First-principles data

With harmonic transition-state theory on r2SCAN+rVV10//rev-vdW-DF2, we obtain for SiBrI3_ads → SiI3_ads + Br_ads on silicon-terminated tetragonal WSi2(112) (remark: the same calculation in rev-vdW-DF2 missed its lab check on barriers; an adsorbate has partly split; the barrier may be far too high, as the path may not begin at the reactant's lowest pose; the saddle is mainly another motion than the bond's breaking; further bonds break past the saddle) a log10(k_1/s⁻¹), forward step, T = 200 °C of 1.2, a log10(k_1/s⁻¹), forward step, T = 300 °C of 3.1 and a log10(k_1/s⁻¹), forward step, T = 400 °C of 4.5.
Calculations on a-InGaZnO (In:Ga:Zn = 5:1:6) with one O atom replaced by F (O site, original bond lengths Zn–O 2.02 Å, In–O 2.14 Å, Zn–O 2.24 Å, In–O 2.36 Å, E_F at the CBM, referenced to ½F2 and ½O2) with r2SCAN (remark: a learned potential made the glass; not checked against measurements; one site in one model; the ion has left its site, so it's more like an interstitial near a neutral vacancy; in a larger cell the conduction band may take its electrons) yield a formation energy in charge state -1 of 0.11 eV.
With HISS, we obtain for a Si dangling bond (backed by three Si, a model of the Pb1 centre) near the interface of interface between SiO2 and Si(001) (0.7 angstroms inside the silicon from interface 2) (remark: one site in one model; one charge is only metastable; the same calculation in HSE06 failed its lab check) a thermodynamic transition level ε(+1/0) relative to the Si valence band maximum of -0.06 eV.
Calculations on the elementary step CH2CH* + O* → C2H2* + OH* on Rh(111) with optB88-vdW//rev-vdW-DF2 (remark: not checked against measurements) yield a Δ_rE for separately adsorbed species of -0.11 eV.
With HSE06, we obtain for a H_i-Al_Si pair in sinoite (disilicon dinitride oxide) (charge -1, spin 1/2, about C1 symmetry, nucleus: O with 2 Si at 1.61 to 1.63 Å, 2.46 Å from the atom with the most spin) (remark: this charge is never the stable one) an a_iso(¹⁷O) of -15.4 MHz, an anisotropic part b of the ¹⁷O hyperfine interaction (A∥ = a_iso + 2b) of -3.51 MHz, an eQV_zz/h at the ¹⁷O nucleus of -5.39 MHz, a quadrupolar asymmetry parameter η_Q of 0.01, a Voronoi atomic spin population ρ of 0.020 electrons and a spin-up minus spin-down s occupation in the atom's PAW sphere of 0.002 electrons.
Calculations on an isolated neutral Br–Lu atom pair (lowest-energy state found, μ > 0 for Lu(δ+) polarity) with scalar-relativistic r2SCAN yield a μ(R = 0.35 Å) of -2.09 D, a μ(R = 0.4 Å) of -2.08 D, a μ(R = 0.45 Å) of -1.99 D, a μ(R = 0.5 Å) of -0.41 D, a μ(R = 0.6 Å) of 3.19 D and a μ(R = 0.7 Å) of 1.89 D.
Calculations on Mo(321) with adsorbed MoBr3 with detailed balance with unit sticking on optB88-vdW//rev-vdW-DF2 (remark: the same calculation in rev-vdW-DF2 missed its lab check on binding energies; some starts fell apart, so it may be short-lived) yield a log10(k_des/s⁻¹) at 200 °C of -44.0, a log10(k_des/s⁻¹) at 300 °C of -33.2 and a log10(k_des/s⁻¹) at 400 °C of -25.6.
Calculations on one Cu atom adsorbed on 6% biaxially tensile-strained free-standing pristine monolayer 1H-MoS2 (relaxed adsorbed position, 81 atoms per periodic cell of the sheet) with HSE06+rVV10 on r2SCAN+rVV10 geometries (remark: the spin state depends on the k-mesh) yield a HOMO energy referenced to vacuum at the atom-bearing face of -5.47 eV and a LUMO energy relative to the vacuum level on the atom's side of -5.02 eV.
With RPBE//rev-vdW-DF2, we obtain for the breakup of surface-bound CH2NH into an adsorbed CHNH fragment and one hydrogen adatom on the scandium/silicon-terminated (010) face of ScSi (c the shortest axis, b the longest) (remark: not checked against measurements) a Δ_rE for separately adsorbed species of 0.19 eV.
With rev-vdW-DF2, we obtain for CH3C(C)O adsorbed on Co(0001) a net Bader charge of the adsorbate of -0.83 e, a ΔΦ upon adsorption (1 adsorbate per 0.85 nm²) of -0.42 eV and a highest harmonic vibrational frequency of the adsorbate of 3045 cm-1.
With RPBE on r2SCAN geometries, we obtain for vacancy-mediated aluminum diffusion in titanium nitride (TiN) [Fm-3m, #225] (occupying the N lattice site, associated with a missing N atom) (remark: the same calculation in r2SCAN missed its lab check) an activation energy for diffusion with a frozen-in vacancy concentration of 1.75 eV.
With optB88-vdW//rev-vdW-DF2, we obtain for cyclo[C(CH2CH3)(SiH3)CHCHCHCH] adsorbed on Ni-terminated δ-Ni2Si(100) (axes b < a < c) (remark: the same calculation in rev-vdW-DF2 missed its lab check) an E_ads (negative if bound) of -2.87 eV and a formation energy E_f with respect to gaseous CH4, SiH4 and H2 of 4.31 eV.
With RPBE//rev-vdW-DF2, we obtain for the decomposition of adsorbed CHC to adsorbed CH and adsorbed atomic carbon over the Si-terminated (021) surface of C49-phase TiSi2 (lattice constants a < c < b) an activation barrier relative to the adsorbed reactant of 0.78 eV.
With r2SCAN+rVV10, we obtain for the reaction Si2H5* → SiH(SiH3)* + H* (decomposition of an adsorbed fragment; the group's H moves to a surface Si atom that is two bonds from its site, and its Si atom bonds to a surface Si atom that is two bonds from its site) at the two atoms of one dimer (Si-Si2H5 and Si-H) on otherwise clean Si(001)-2×1 (2.36 nm² cell) (remark: this method missed its lab check on barriers; a bare dimer is flat rather than buckled in some state; a lower path may exist; other bonds change too) a reaction barrier of 1.01 eV and a reverse activation barrier E_a(rev) of 1.68 eV.
Calculations on Hf0.5Zr0.5O2 (polar orthorhombic, Pca2_1) co-doped with La on 6.25% and Ga on 6.25% of cation sites, with charge-compensating vacancies on 3.12% of the O sublattice (0 GPa, one Hf14Zr14La2Ga2O62 quasirandom supercell, lowest of the unconstrained ferroelectric switching paths found, 32 formula units) with r2SCAN+rVV10 (remark: not checked against measurements; the path passes a structure below both polar states) yield a polarization reversal barrier of 10.1 meV per formula unit.
With rev-vdW-DF2//r2SCAN+rVV10, we obtain for the reaction CoCp2 → Co(C5H5)* + C5H5* (CoCp2 = bis(cyclopentadienyl)cobalt) on clean Cu(111) surface (lateral cell area: 0.88 nm²) (remark: not checked against measurements) a final-state energy with products adsorbed, relative to reactants at infinite separation of -1.10 eV.